At the LDA level, Cu₅Pd₄ [Immm] shows a density of states within about 0.2 eV of the Fermi energy of 0.525 states/eV per atom.

At the r2SCAN level, a NbSiY(100) slab [I4/mmm] (3.9-Å-thick slab) shows a workfunction of 3.30 eV.

According to LDA, an I substitutional on Te in Pb₄SSe₂Te [P2/m] (substituted fraction x = 1/4) has a substitution energy of -0.15 eV.

At the MS-PBEl level, the (10-11) surface of VMo6 [R-3m] (11.2 Å film) shows a workfunction of 3.80 eV.

At the optB86b-vdW level, a Cd₂HgTe₃(010) slab [Imm2] (20.7-Å-thick slab) (remark: doubtful: it includes the strain energy of another functional's geometry) shows an E_surf of 0.35 J m⁻².

At the PBEsol level, a neutral Ga-on-vanadium antisite defect in C₂Ga₂Mo₃V [P3m1] (32-atom supercell, elemental reference states) shows a defect formation energy of 2.75 eV.

At the PBEsol level, a Cr substitutional on Mn in HfMnPd₆ [P6₃/mmc] (with 16.7% chromium) shows a length of lattice vector a of 5.539 Å, a lattice parameter c of 8.993 Å, an average distance from the impurity site to the 12 nearest atoms of 2.753 Å and a ΔV_atom/V_atom of -0.087 %.

At the SCAN+rVV10 level, a Fe substitutional on In (site 2 of 2) in In₃N₂Y₉ [P3̄m1] (substituted fraction x = 1/6) (remark: doubtful: the run may have ended in a false, metastable or unconverged electronic or spin state) shows a density of states within about 0.4 eV of the Fermi energy of 0.656 states/eV per atom, a spin polarization near the Fermi level of -5.47 % and a total spin moment ms of the cell of 2.275 Bohr magnetons.